Crystal	Symmetry	Theory	Spin-spiral turn angle between the closest neighbors that turn, measured from collinear alignment [degrees]
FeI3	R-3	r²SCAN+rVV10	84